Simulation summary

[r²SCAN] O interstitial in amorphous Ga-Zn-O (Ga:Zn = 2:1), at a site where it rests at charge 0 as a peroxide ion, with O bonded to Ga at 1.95 Å, Zn at 2.03 Å, Ga at 2.03 Å, and O bonded to Ga at 1.99 Å, Zn at 2.22 Å, Fermi level at the conduction band minimum, against ½O2 (remark: a learned potential made the glass; not checked against measurements, and a related check on crystals missed; a single hole may be bound too weakly; one site in one model; a lower form of another sort isn't counted; the holes would rather be in the valence band): ΔE_f (charge -1) = 0.21 eV
[PBEsol on HSE06 geometries] zinc blende GaP (F-43m), pair made of a missing gallium atom and a tellurium substitutional on phosphorus (V_Ga–Te_P), charge -1, spin 1/2, about Cs symmetry, nucleus: Ga with 4 P at 2.35 to 2.38 Å, 2.35 Å from the atom with the most spin, mean of 2 alike: net spin within the atom's Voronoi cell = 0.012 electrons
[r2SCAN+rVV10] individual tantalum adatom on the surface of monolayer 1T-HfS2 (remark: this method missed its lab check on metal adatoms): energy of adsorption from the free atom (negative for stable adsorption) = -5.179 eV
[r²SCAN] α-Al2O3 (R-3c), interstitial platinum atom (Pt_i), net spin moment: 1 μB for charge -1, 0 μB for charge -2, metastable defect configuration for charge -1 (remark: one charge is never the lowest (negative U); such values missed their lab check): reorganisation energy λ for q = -1, starting at the q = -2 equilibrium geometry = 1.71 eV, reorganisation energy λ for q = -2, starting at the q = -1 equilibrium geometry = 2.41 eV
[r²SCAN] amorphous gallium-zinc oxide (1:1 Ga:Zn), Zn atom (bonded to 5 O at 1.91 to 2.28 Å), pristine structure from quench run 4 (remark: such values missed their lab check; a learned potential made the glass): ⁶⁷Zn quadrupole coupling constant (C_Q) = 34.7 MHz, asymmetry parameter of the nuclear quadrupole interaction = 0.59
[r2SCAN ΔSCF] amorphous indium gallium zinc oxide with an atomic ratio of In:Ga:Zn = 3:2:1, hydroxyl's O at interstitial H (charge -1; with two electrons trapped on metals) (remark: a learned potential made the glass; most sites may ionize in a larger cell; some sites aren't minima in HSE06; some sites include a lasting rearrangement of the glass; most sites are probably less stable than at charge +1): 1σ spread of the O 1s core-level binding-energy shift over 32 sites = 0.50 eV
[harmonic transition-state theory on r2SCAN+rVV10//rev-vdW-DF2] the reaction NH3* + O* → NH2* + OH* on Si/Ti-terminated Ti5Si3(0001) (remark: the same calculation in rev-vdW-DF2 missed its lab check on barriers; run without spin, with rev-vdW-DF2's change with spin added; the program warned about an electronic state): common logarithm of the rate constant of the back reaction in s⁻¹ per site, at 300 °C and unit coverages = 2.6
[DD-PBE0] interstitial H in amorphous Ga-Sn-Zn oxide (Ga:Sn:Zn = 1:2:4) (remark: a learned potential made the glass; not checked against measurements): σ(E_m,min) over sites, proton hop to another O, q = +1 = 0.29 eV, site-to-site variation (standard deviation) of the lowest single-step migration energy, H moving among metals at charge -1 = 0.41 eV